First-principles data

Task: estimate the hybrid DFT (HSE06) result for Zn2AlIn3Si2N8 (C2).
Answer: alloy formation enthalpy from the I-42m parent compounds ZnAl2SiN4 and ZnIn2SiN4 13.82 meV atom⁻¹